Computed values

alpha-BeO, hydrogen–vacancy complex (H_i–Vac_O)
functional: r²SCAN
remark: the atom fills the vacancy
transition level above valence band (+3/+1): 0.62 eV
transition level above valence band (+1/-1): 6.32 eV